First-principles data

Calculations on the reaction C2H3O2* → C2H3O* + O* at a full inhibitor layer of acetic acid (bound by AcOH → C2H3O2* + ½ H2; 6.8 per nm²) on clean Co(0001) surface (slab cell with a surface area of 1.47 nm²) with rev-vdW-DF2//r²SCAN+rVV10 (remark: r2SCAN+rVV10 missed its lab check on layers' densities and losses; other bonds change too) yield an activation energy barrier of 1.05 eV.
Calculations on the ligand transfer F* + GeCl4 → Cl* + GeFCl3, which hands Cl to a top Hf atom (originally bonded to 5 F and 3 O) on fluorinated (-111)-oriented slab of monoclinic HfO<sub>2</sub> with 18.3 × 10¹⁴ fluorine atoms per cm² (A = 1.31 nm² per surface cell) with HSE06-D3(BJ)//r²SCAN+rVV10 (remark: r2SCAN+rVV10 missed its lab check on barriers; the starting site has a lower form; the surface is metastable, as it has a lower form) yield a forward activation barrier starting from the adsorbed reactant of 1.15 eV, a relative energy of the transition state, with the separated reactants as zero of 0.54 eV and a reverse barrier from the adsorbed products of 0.45 eV.
Calculations on the reaction Ru(EtCp)2 → C14H17Ru* + H* (by C-H scission, and then H2O leaves to the gas, taking the surface's OH with it; Ru(EtCp)2 = bis(ethylcyclopentadienyl)ruthenium) on model native oxide of Cu: Cu<sub>2</sub>O(100), bridging OH coverage 5.6 per nm² (slab cell with a surface area of 1.43 nm²) with rev-vdW-DF2//r²SCAN+rVV10 (remark: r2SCAN+rVV10 missed its lab check on barriers) yield an E<sub>TS</sub> − E<sub>IS</sub>, with the adsorbed state as initial state (IS) of 1.57 eV and a transition-state level, with the zero of energy at the separated reactants of 0.70 eV.
Calculations on the reaction AsH3(g) → AsH2* + H* (dissociative adsorption) at the two atoms of the upper terrace's last dimer (bare Si and bare Si) on clean Si(001)-2x1, rebonded SB-stepped (lateral cell area of 4.73 nm²) with RPBE//r²SCAN+rVV10 (remark: r2SCAN+rVV10 missed its lab check on barriers; the steps were kept buckled, though a level form with spins is lower in some methods) yield a surface reaction barrier from the adsorbed reactant, E<sub>act</sub> of 0.52 eV, a ΔE‡ measured from the infinitely separated reactants of 0.15 eV and an activation energy for the back reaction of 1.98 eV.
Calculations on the reaction O-H* + ZrCl4 → O-ZrCl3* + HCl (first ligand exchange) on hydroxylated wurtzite ZnO(10-10), with 3.0 terminal OH, 3.0 bridging OH and 3.0 H2O per nm² (lateral cell area of 1.34 nm²) with rev-vdW-DF2//r²SCAN+rVV10 (remark: r2SCAN+rVV10 missed its lab check on barriers; other bonds change too; the saddle may be that of another motion) yield a surface reaction barrier from the adsorbed reactant, E<sub>act</sub> of 1.13 eV, a ΔE‡ measured from the infinitely separated reactants of -0.67 eV and a reverse barrier from the adsorbed products of 0.06 eV.
With RPBE//r²SCAN+rVV10, we obtain for the reaction O-H* + SiMe3(OMe) → O-SiMe2(OMe)* + CH4 (first ligand exchange) on amorphous SiO<sub>2</sub> with an areal OH density of 4.1 groups/nm² (lateral cell area of 1.45 nm²) (remark: r2SCAN+rVV10 missed its lab check on barriers; a higher saddle may lie on the way; one patch of a glass that a learned potential made; the reference surface relaxed to a lower form) a surface reaction barrier from the adsorbed reactant, E<sub>act</sub> of 1.55 eV, a ΔE‡ measured from the infinitely separated reactants of 1.69 eV, a reverse barrier from the adsorbed products of 2.66 eV and an overall activation energy, largest rise from any state to a later one, with desorption included of 1.69 eV.
Calculations on the reaction O-H* + AlMe2(OiPr) → O-AlMe(OiPr)* + CH4 (first ligand exchange) on hydroxylated (0001) surface of α-Al<sub>2</sub>O<sub>3</sub> with a bridging OH density of 15.3 nm⁻² (lateral cell area of 1.37 nm²) with rev-vdW-DF2//r²SCAN+rVV10 (remark: r2SCAN+rVV10 missed its lab check on barriers) yield a surface reaction barrier from the adsorbed reactant, E<sub>act</sub> of 0.73 eV, a ΔE‡ measured from the infinitely separated reactants of -1.26 eV and a reverse barrier from the adsorbed products of 1.33 eV.
Calculations on the ligand transfer F* + AlCl(CH3)2 → Cl* + AlF(CH3)2, which hands Cl to a top Al atom (originally bonded to 6 F) on 6-fold site of α-AlF<sub>3</sub>(01-12) (A = 1.92 nm² per surface cell) with RPBE//r²SCAN+rVV10 (remark: r2SCAN+rVV10 missed its lab check on barriers; a higher saddle may lie on the way; a lower path may exist) yield a forward activation barrier starting from the adsorbed reactant of 1.22 eV, a relative energy of the transition state, with the separated reactants as zero of 0.20 eV, a reverse barrier from the adsorbed products of 1.53 eV and an overall energy barrier, desorption included (largest energy rise from any state to any later state) of 1.54 eV.
With PBE0-D3(BJ) on r²SCAN+rVV10 geometries, we obtain for the reaction Si-OH + H2O → Si-OH + H2O of one molecule with one Si-OH bond in amorphous SiO2 with one OH group to six Si (modelled as Si36O75H6) (at one 1.6 Å bond picked as typical, with the attacked Si bonded to 4 O, and the leaving O to 1 H and 1 Si at an angle of 126° to the bond) (remark: barely checked against measurements; the glass is a bond-switching model; other bonds change too; probably about 0.2 eV too low, to judge by coupled cluster on molecules; includes the molecule's move from another atom, where it may react more easily) a reaction barrier measured from the molecule's most stable state beside the bond of 0.84 eV.
With r²SCAN+rVV10, we obtain for the reaction SiH2Cl2(g) → SiHCl2* + H* (dissociative adsorption) at the two atoms of one dimer (bare Si and bare Si) on clean Si(001)-(2×1) with one subsurface Ge atom just below the reaction site (lateral cell area of 2.36 nm²) (remark: this method missed its lab check on barriers) a surface reaction barrier from the adsorbed reactant, E<sub>act</sub> of 0.20 eV, a ΔE‡ measured from the infinitely separated reactants of -0.26 eV, an activation energy for the back reaction of 2.14 eV and a max(E<sub>j</sub> − E<sub>i</sub>) over all states i and later states j of the reaction path of 0.20 eV.
Calculations on the reaction N-H* + Hf(OMe)4 → N-Hf(OMe)3* + MeOH (first ligand exchange) on β-Si<sub>3</sub>N<sub>4</sub>(0001) terminated with 6.0 NH<sub>2</sub> and 6.0 NH groups per nm² (lateral cell area of 1.50 nm²) with HSE06-D3(BJ)//r²SCAN+rVV10 (remark: r2SCAN+rVV10 missed its lab check on barriers) yield a surface reaction barrier from the adsorbed reactant, E<sub>act</sub> of 0.80 eV, a ΔE‡ measured from the infinitely separated reactants of -0.45 eV, a reverse barrier from the adsorbed products of 0.34 eV and an overall activation energy, largest rise from any state to a later one, with desorption included of 1.20 eV.
With HSE06-D3(BJ)//r²SCAN+rVV10, we obtain for the reaction SiH4(g) → SiH3* + H* (dissociative adsorption; SiH3 goes to the Ga adatom and H to the N rest atom) at an adatom and the nearest rest atom (bare Ga and bare N) on GaN(000-1)-(2×2)-Ga_ad, clean surface (lateral cell area of 1.05 nm²) (remark: r2SCAN+rVV10 missed its lab check on barriers; a lower path may exist) a surface reaction barrier from the adsorbed reactant, E<sub>act</sub> of 0.11 eV, a ΔE‡ measured from the infinitely separated reactants of -0.45 eV, an activation energy for the back reaction of 2.86 eV and a max(E<sub>j</sub> − E<sub>i</sub>) over all states i and later states j of the reaction path of 0.11 eV.
Calculations on the reaction [C4H8O3P]H* + RuO4 → [C4H8O3P]ORuO2(OH)* at a full inhibitor layer of butylphosphonic acid (bound by BuPO3H2 → PC4H10O3* + ½ H2; 5.7 per nm²) on bare Ru(0001) (1.57 nm² cell) with rev-vdW-DF2//r²SCAN+rVV10 (remark: not checked against measurements; the adsorbed precursor is ionized, so this holds only at about one per cell; the reference layer relaxed to a lower form) yield an E<sub>TS</sub> − E<sub>IS</sub>, with the adsorbed state as initial state (IS) of 1.41 eV.
Calculations on the reaction O-H* + MoOF4 → O-MoF4(OH)* on hydroxylated monoclinic ZrO<sub>2</sub> (-111) surface with a bridging OH density of 4.5 nm⁻² (slab cell with a surface area of 1.33 nm²) with ωB97M-V//r²SCAN+rVV10 (remark: r2SCAN+rVV10 missed its lab check on barriers; includes a rearrangement of the surface; other bonds change too) yield an E<sub>TS</sub> − E<sub>IS</sub>, with the adsorbed state as initial state (IS) of 1.83 eV.
Calculations on the reaction Cl* + H* → HCl(g) (recombinative desorption) at neighbouring atoms of two dimers in one row (Si-Cl and Si-H) on hydrogen-covered Si(001)-(2×1) surface, apart from the reaction site, with one carbon atom in the nearest equivalent top-layer site that has no bond to the reaction site (lateral cell area of 2.36 nm²) with rev-vdW-DF2//r²SCAN+rVV10 (remark: r2SCAN+rVV10 missed its lab check on barriers; a lower path may exist) yield a reaction barrier of 2.74 eV, a reverse barrier from the adsorbed products of -0.13 eV and an overall activation energy, largest rise from any state to a later one, with desorption included of 3.07 eV.
Calculations on the reaction GeH3CH3(g) → GeH2CH3* + H* (dissociative adsorption) at two bonded surface atoms (bare Ge and bare Ge) on otherwise H-covered Ge(110) (1.36 nm² cell) with r²SCAN+rVV10 (remark: this method missed its lab check on barriers) yield a surface reaction barrier from the adsorbed reactant, E<sub>act</sub> of 0.75 eV, a ΔE‡ measured from the infinitely separated reactants of 0.28 eV, an activation energy for the back reaction of 2.02 eV and a max(E<sub>j</sub> − E<sub>i</sub>) over all states i and later states j of the reaction path of 0.75 eV.
Calculations on the etch step *TiF + HF(g) → *TiF-F + H (on 1 O) (HF splitting its H-F bond; once the site has reacted with 1 HF) on TiO<sub>2</sub> termination of the clean tetragonal SrTiO<sub>3</sub>(001) surface (A = 1.21 nm² per surface cell) with r²SCAN+rVV10 (remark: not checked against measurements; a barrierless path may exist; a higher saddle may lie on the way; a lower path may exist; a surface atom is also pulled from its site) yield a forward activation barrier starting from the adsorbed reactant of 1.05 eV, a relative energy of the transition state, with the separated reactants as zero of 0.02 eV and an energy barrier for the back reaction of 0.82 eV.
Calculations on the etch step *ReCl + *Cl → ReCl2(g) (the Re is an adatom, and takes Cl from the terrace) on Re(0001) with 3.8×10¹⁴ cm⁻² Cl adsorbed on the terrace (A = 1.05 nm² per surface cell) with r²SCAN+rVV10 (remark: not checked against measurements; a higher saddle may lie on the way) yield an activation energy E<sub>a</sub> of 0.66 eV and a reverse barrier from the adsorbed products of 0.60 eV.
With ωB97M-V//r²SCAN+rVV10 with a CCSD(T) cluster correction, we obtain for the reaction H2(g) + Cl* → H* + HCl(g) (exchange with a surface group; the two bonds swap partners) at a surface Si atom on Si<sub>0.75</sub>Ge<sub>0.25</sub>(001) 2×1, Cl-covered, strained to Si, −1.0% (lateral cell area of 2.36 nm²) (remark: not checked against measurements; one random arrangement of the alloy) a surface reaction barrier from the adsorbed reactant, E<sub>act</sub> of 2.18 eV, a ΔE‡ measured from the infinitely separated reactants of 2.14 eV and a reverse barrier from the adsorbed products of 1.61 eV.
Calculations on the reaction Al(CH3)3(g) → Al(CH3)2* + CH3* (dissociative adsorption; Al(CH3)2 goes to the As atom and CH3 to the In atom) at two bonded surface atoms (bare In and bare As) on clean InAs (110) (lateral cell area of 1.57 nm²) with rev-vdW-DF2//r²SCAN+rVV10 (remark: r2SCAN+rVV10 missed its lab check on barriers) yield a surface reaction barrier from the adsorbed reactant, E<sub>act</sub> of 0.54 eV, a ΔE‡ measured from the infinitely separated reactants of -0.45 eV and an activation energy for the back reaction of 0.36 eV.
Calculations on the reaction [C2F3O2]* + Ru(tmm)(CO)3 → [C2F3O2]Ru(tmm)(CO)2* + CO (Ru(tmm)(CO)3 = tricarbonyl(trimethylenemethane)ruthenium) at a full inhibitor layer of CF3COOH (bound by CF3COOH → C2O2F3* + ½ H2; 5.6 per nm²), less one molecule per cell, on clean TiN(100) surface (slab cell with a surface area of 1.78 nm²) with rev-vdW-DF2//r²SCAN+rVV10 (remark: not checked against measurements; from a constrained structure, not a true saddle; its electronic state is in doubt) yield an E<sub>TS</sub> − E<sub>IS</sub>, with the adsorbed state as initial state (IS) of 5.57 eV.
Calculations on the reaction SiH2Cl2(g) → SiH2Cl* + Cl* (dissociative adsorption) at the two atoms of one dimer (bare Si and bare Si) on hydrogen-covered Si(001)-(2×1) surface, apart from the reaction site, with one arsenic atom in the nearest equivalent top-layer site that has no bond to the reaction site (As not H-terminated, 2.36 nm² slab cell) with HSE06-D3(BJ)//r²SCAN+rVV10 (remark: r2SCAN+rVV10 missed its lab check on barriers) yield a surface reaction barrier from the adsorbed reactant, E<sub>act</sub> of 0.02 eV, a ΔE‡ measured from the infinitely separated reactants of -0.54 eV, an activation energy for the back reaction of 2.06 eV and a max(E<sub>j</sub> − E<sub>i</sub>) over all states i and later states j of the reaction path of 0.02 eV.
With HSE06-D3(BJ)//r²SCAN+rVV10, we obtain for the etch step *MgF + HF(g) → *MgF-F + H (on 1 O) (HF splitting its H-F bond; once the site has reacted with 1 HF) on pristine MgO(100) (1.41 nm² slab model) (remark: not checked against measurements; a lower path may exist; the saddle may be that of another motion) an E(TS) − E(adsorbed reactants) of 0.53 eV and a transition-state energy minus the sum of the isolated reactant energies of -0.62 eV.
Calculations on the reaction [C6H5N]H* + MoCl5 → [C6H5N]MoCl4* + HCl at a full inhibitor layer of aniline (bound by aniline + OH* → C6H6N* + H2O; 3.6 per nm²) on w-CoO(0001) with a bridging OH density of 5.7 × 10¹⁴ cm⁻² (Co native oxide model) (slab cell with a surface area of 1.40 nm²) with r²SCAN+rVV10 (remark: not checked against measurements; from a constrained structure, not a true saddle; its electronic state is in doubt; the adsorbed precursor is ionized, so this holds only at about one per cell) yield an E<sub>TS</sub> − E<sub>IS</sub>, with the adsorbed state as initial state (IS) of 0.61 eV.